Computed values

| Crystal | Space group | Functional | Result |
|---|---|---|---|
| rhombohedral Al2Ga2N5Y | R3m, #160 | SevenNet-l3i5 (machine-learned potential) | volume 12 Å³ per atom |
| orthorhombic Ge2NbSi4Ti2 | C222, #21 | GGA-PBEsol | lowest optical phonon at the zone centre (negative if imaginary) 119.8 cm⁻¹; electron-phonon coupling constant λ 0.243; electrons' mean free path at 300 K 13.23 nm |